Simulation summary

PBE+D3 run on cubic Mg₃As₂ (space group Pn3̄m, No. 224), lattice parameters set to Mg₃P₂ values finished: calculated Eg (direct) = 0.967 eV; vs experimental value: unstrained Mg3As2 (cubic, Ia-3): band gap = 2.6 eV
PBE run on monoclinic W₃Ge₂Si₄ (space group Cm, No. 8) finished: V/N = 14 Å^3/atom